Within r2SCAN meta-GGA, the recoil ejection of N from the surface of (110)-oriented molybdenum with 10.7 × 10¹⁴ nitrogen atoms/cm² added to its bare surface (N atom 0.33 Å below the topmost atom, with 3 N-Mo bonds to the surface, recoil along the outward surface normal, 0.84 nm² cell, 0 K) is found to have a mean length of its N-Mo bonds to the surface (before the kick) of 1.98 Å, a Bader charge of the kicked N (before the kick) of -1.12 e and a mean Bader charge of the Mo bonded to it (before the kick) of 0.90 e.